First-principles data

formula, symmetry, method, result
K4Np3PuS8, R-3m, r2SCAN+rVV10, distance between the nearest plutonium and sulfur atoms 2.82 Å; distance between the nearest neptunium and sulfur atoms 2.83 Å; distance between the nearest potassium and sulfur atoms 3.19 Å
monoclinic Mg5Ag12Al2, C2/m, r2SCAN meta-GGA, electric field gradient V_zz at Al -0.62 ×10²¹ V/m²; quadrupole asymmetry parameter for aluminum 0.49; modulus of the aluminum nuclear quadrupole coupling e²Qq/h 2.19 MHz; position of the highest-frequency peak in the aluminum NQR spectrum 0.630 MHz
tetragonal RbAmTe4, P4/nbm, r2SCAN+rVV10, centre of gravity of the occupied Te 5s states with respect to the Fermi energy -10.82 eV; n(Te 5p) per atom summed over filled states 4.3; centre of gravity of the occupied Te 5p states with respect to the Fermi energy -2.37 eV
rhombohedral Sc6MoO12, R-3, r2SCAN meta-GGA, "m*_DOS (electrons) 12 m₀; conduction band effective density of states N_c at 300 K 1.1e+21 cm⁻³; energy offset of the second conduction band from the first 0.04 eV; effective mass of holes 2.7 m₀; m*_DOS,h 3.4 m₀; hole effective density of states (Nv) at 300 K 1.5e+20 cm⁻³"
tetragonal ScNiIrSi3, I4/mmm, r2SCAN meta-GGA, average Bader volume of Sc 10.9 Å³; average Bader volume of Ni 15.7 Å³; average Bader volume of Ir 20.9 Å³; average Bader volume of Si 14.2 Å³
Cu2Cr3AsS8, R-3m, HSE06 hybrid DFT, theoretical bandgap energy 0.00 eV
monoclinic HfSnGe2O7, C2, HSE06 hybrid DFT, theoretical bandgap energy 4.06 eV
monoclinic KBeInI4, P21/m, r2SCAN+rVV10, average Bader volume of K 22.4 Å³; average Bader volume of Be 2.7 Å³; average Bader volume of In 33.1 Å³; average Bader volume of I 49.9 Å³
hexagonal Sc3Ir2Zn3, P-62m, r2SCAN meta-GGA, average volume per atom 17.8 Å³/atom
monoclinic RuCu2Zn8, C2/m, r2SCAN meta-GGA, Ru 4d PDOS at E_F (states/eV/Ru atom) 0.66; Cu 3d PDOS at E_F (states/eV/Cu atom) 0.057; Zn 3d PDOS at E_F (states/eV/Zn atom) 0.007
YMg4Ni2, P42/mnm, r2SCAN meta-GGA, "plasma energy ħω_p 4.20 eV; √⟨v_F²⟩ 4.75 ×10⁵ m/s; ρ·λ 14.4 ×10⁻¹⁶ Ω m²; lowest free-carrier plasma energy 3.74 eV; ω_p,max 4.99 eV; figure of merit ρλ along the optimal transport axis 10.5 ×10⁻¹⁶ Ω m²"
hexagonal Sc2Co3Pd, P63/mmc, r2SCAN meta-GGA, n(Sc 3d) per atom summed over filled states 1.9; centre of gravity of the occupied Sc 3d states with respect to the Fermi energy -2.18 eV; n(Co 3d) per atom summed over filled states 7.8; centre of gravity of the occupied Co 3d states with respect to the Fermi energy -2.38 eV; n(Pd 4d) per atom summed over filled states 9.3; centre of gravity of the occupied Pd 4d states with respect to the Fermi energy -3.85 eV
Zr2TiRu5B2, P4/mbm, r2SCAN meta-GGA, "plasma energy ħω_p 3.39 eV; √⟨v_F²⟩ 3.33 ×10⁵ m/s; ρ·λ 15.8 ×10⁻¹⁶ Ω m²; lowest free-carrier plasma energy 3.29 eV; ω_p,max 3.58 eV; figure of merit ρλ along the optimal transport axis 13.2 ×10⁻¹⁶ Ω m²"
Y2CuZn3Al4, P-4m2, r2SCAN meta-GGA, wavelength of the dip in reflectivity 660 nm; reflectivity at the dip wavelength 51 %
tetragonal NiFePa2O8, I-4, r2SCAN+U, distance between the nearest nickel and oxygen atoms 1.87 Å; distance between the nearest iron and oxygen atoms 1.91 Å; distance between the nearest protactinium and oxygen atoms 2.22 Å
monoclinic Sr2GaSn2, C2/m, r2SCAN meta-GGA, D(E_F) 0.24 per eV per atom
rhombohedral MnTi(BO3)2, R-3, r2SCAN+U, net magnetic moment μ 0.00 μ_B/atom
Ba6P2N, P21/c, r2SCAN+rVV10, average Bader volume of Ba 35.2 Å³; average Bader volume of P 41.8 Å³; average Bader volume of N 19.1 Å³
Ca5Pd3, I4/mcm, r2SCAN meta-GGA, spectral width of the hyperbolic regime 0.00 eV; mean imaginary part of the interband dielectric function from 800 to 2500 nm 33
orthorhombic PbY2NpO8, Cmmm, r2SCAN shifted to the HSE06 gap, long-wavelength limit of the optical refractive index n_∞ 2.08; high-frequency dielectric constant ε_∞ 4.31; n at 589 nm 2.14; long-wavelength Δn 0.177; Δn at 589 nm 0.195; V_d 24
vacancy-ordered double perovskite Cs2SnBr6, Fm-3m, r2SCAN+rVV10, "theoretical smallest direct band-gap energy E_g,dir 1.66 eV; theoretical band gap including spin-orbit coupling 1.57 eV"
triclinic YbVO3, P-1, r2SCAN+U, wavelength of the dip in reflectivity 620 nm; reflectivity at the dip wavelength 10 %
Cs3Bi2Br9, P-3m1, r2SCAN+rVV10, C11 25.7 GPa; C12 10.2 GPa; C13 10.3 GPa; C33 29.3 GPa; C44 8.5 GPa; C14 0.5 GPa
rhombohedral Sc3MoAl8, R3m, r2SCAN meta-GGA, absorption cross section per unit volume of a small sphere in water from 400 to 700 nm 12 μm²/μm³; absorption cross section per unit volume of a small sphere in water from 700 to 1350 nm 3.5 μm²/μm³
monoclinic AgSbCl4, C2/c, r2SCAN+rVV10, E_f -0.91 eV per atom
tetragonal YRhCuSi2, I-4m2, r2SCAN meta-GGA, average Bader volume of Y 14.7 Å³; average Bader volume of Rh 19.8 Å³; average Bader volume of Cu 13.5 Å³; average Bader volume of Si 16.0 Å³
rhombohedral CaNi2(AsO4)2, R-3, r2SCAN+U shifted to the HSE06 gap, index of refraction at 589 nm for light polarized perpendicular to the c-axis 1.91; n_c(589 nm) 1.90
orthorhombic Tl2CuVS4, Fddd, r2SCAN+rVV10, occupied V 3d band centre relative to the VBM -2.66 eV; n(S 3p) per atom summed over filled states 4.6; occupied S 3p band centre relative to the VBM -2.65 eV
Ca3Pm2UN6, C2/m, r2SCAN meta-GGA, effective mass of electrons 3.20 m₀
ScNi6P4, P-6m2, r2SCAN meta-GGA, average volume per atom 11.8 Å³/atom
cubic TiFeCo4, F-43m, r2SCAN meta-GGA, shear modulus G 82.7 GPa; Young's modulus 216 GPa; Poisson's coefficient ν 0.31; crystal density 7.84 g/cc; bulk modulus of elasticity 189 GPa; universal elastic anisotropy (A_U) 1.1
CdAlSbTe, R3m, r2SCAN+rVV10, shear modulus G 22.1 GPa; Young's modulus 57.7 GPa; Poisson's coefficient ν 0.31; crystal density 5.11 g/cc; bulk modulus of elasticity 49.4 GPa; universal elastic anisotropy (A_U) 0.65